Simulation summary

* gaseous IrO2Br2⁺, singlet, cation of: dibromodioxoiridium: r²SCAN-D4//ωB97X-D3(BJ) ΔE_elec(triplet − singlet) 0.17 eV
* isomerization of the cyclic adsorbate cyclo[C(C)CCHCHCH]* to ring-opened CCHCHCHCC* on Ru(0001): harmonic transition-state theory on RPBE//rev-vdW-DF2 log10 of the rate constant of the forward reaction in s⁻¹ at 200 °C 9.3, log10 of the rate constant of the forward reaction in s⁻¹ at 300 °C 10.2, log10 of the rate constant of the forward reaction in s⁻¹ at 400 °C 10.8, log10 of the reverse rate constant in s⁻¹ at 300 °C 5.7
* α-quartz silica, H–Ge complex (H_{i}–Ge_{Si}), charge state +1: r²SCAN atoms-in-molecules (AIM) charge of one oxygen atom 0.9 Å from the defect's center -1.43 e, atoms-in-molecules (AIM) charge of one oxygen atom 1.9 Å from the defect's center -1.43 e, atoms-in-molecules (AIM) charge of one oxygen atom 2.4 Å from the defect's center -1.43 e, atoms-in-molecules (AIM) charge of one silicon atom 2.6 Å from the defect's center 3.25 e, atoms-in-molecules (AIM) charge of one oxygen atom 2.6 Å from the defect's center -1.42 e, atoms-in-molecules (AIM) charge of one oxygen atom 2.9 Å from the defect's center -1.62 e
* tetragonal-phase (P4mm) BaTiO3(001) with IrO2-terminated SrIrO3(001) top and bottom contacts shorted together, 17 cation planes with BaO outermost, SrIrO3 (Pm-3m perovskite) strained to the film's in-plane cell, sharp-interface monodomain model: r²SCAN+rVV10 (remark: not checked against measurements) out-of-plane strain ε33 at the film's midplane (reference: bulk at the same in-plane lattice) -1.2 %, average out-of-plane polar cation–anion displacement in the bulk 0.14 Å
* Mo(110), with half a layer of O in threefold hollows (2×1), C atom (bonded to 3 H and Si; one of 3 alike) of intact adsorbed SiMe3Cl, coverage 0.89 per nm²: r²SCAN on r²SCAN+rVV10 geometries (remark: at best metastable, as a reacted form is lower) ground-state QTAIM charge of C -0.77 e, initial-state ΔBE(C 1s) range across like atoms (max − min) 0.25 eV
* S-doped Σ7 (321)[-111] symmetric tilt grain boundary in fcc Rh, 1 solute atom per 0.81 nm²: r²SCAN (remark: only its sign was checked against measurements; a lower, rearranged form isn't counted; the host has moments that may be an artifact) change in Griffith work of interfacial separation per solute atom (Rice-Wang, negative if embrittling), solute at the energetically preferred site on either fracture surface -1.97 eV, W_sep(segregated) − W_sep(clean), solute at the lowest-energy site on either fracture surface -0.39 J m-2
* wurtzite cadmium selenide (No. 186), C-for-Se substitution: r²SCAN+rVV10 with HSE06 band edges ZPL position for electron capture by a center of charge 0 0.88 eV, reorganization energy for electron capture by the q = 0 defect 0.41 eV, average vibrational quantum for electron capture by a centre of charge 0 19 meV, lower-bound Huang-Rhys factor for capture of an electron by the defect with charge 0 21.6, classical ΔEb for nonradiative electron capture at charge 0 0.14 eV, FWHM at room temperature of the luminescence from electron capture by a centre of charge 0 0.35 eV
* InGaZnO4 in the amorphous phase, O atom (bonded to 1 In, 1 Ga and 1 Zn; 3.51 Å from the defect) at an O vacancy (charge 0; the missing O was bonded to 1 In, 1 Ga and 1 Zn; nearest metals In at 1.6 Å, Ga at 1.6 Å, Zn at 2.7 Å, Zn at 3.1 Å and Ga at 3.4 Å): r²SCAN (remark: not checked against measurements; a learned potential made the glass; with the core hole its sign may differ) initial-state contribution to the O 1s binding energy shift from the average over O atoms in the defect-free film -0.12 eV, initial-state O 1s core-level binding energy shift relative to the same atom in the defect-free structure 0.12 eV